Computed values

GaN, Be interstitial complexed with Ga-site Sc, charge +2, Cs symmetry, local vibrational mode: the 4th highest of 7, mostly of atoms other than the defect's Be, in a phonon gap; r2SCAN; fraction of the mode's kinetic energy on one N atom 1.68 Å from the defect Be atom 0.35; fraction of the mode's kinetic energy on one N atom 1.67 Å from the defect Be atom 0.35; fraction of the mode's kinetic energy on one N atom 1.63 Å from the defect Be atom 0.17